Computed values

| crystal | space group | case | method | result |
|---|---|---|---|---|
| Nb2Ga3 | Fdd2 | - | r²SCAN | density ρ 8.22 g/cm³; decomposition energy (negative if stable) 40 meV/atom; E_coh per atom 4.63 eV per atom; DOS at the Fermi level 0.46 per eV per atom |
| alpha-SrCr2O4 | - | (201) face | r²SCAN | ionisation energy 3.8 eV |
| La2Pd3Cu2 | Cmcm | - | r²SCAN | volume 20 Å³ per atom |
| Mg5SeS4 | I4/mmm | - | r²SCAN | r2SCAN phonon thermal conductivity in the a direction at 300 K from Boltzmann transport theory 8.36 W/m·K; κph(300 K) parallel to b from the Peierls–Boltzmann equation at the r²SCAN level 8.36 W/m·K; lattice thermal conductivity along [001] at 300 K obtained by solving the BTE with r2SCAN force constants 5.76 W/m·K; phonon mean free path at which the normalized cumulative κL reaches 0.5 (BTE with r2SCAN, T = 300 K) 35.9 nm; average LTC at 300 K excluding isotope scattering, from r2SCAN Boltzmann transport calculations 7.66 W/m·K; fractional four-phonon contribution to the inverse lifetime of heat-carrying phonons at 300 K from Boltzmann transport theory at the r2SCAN level 14.8 % |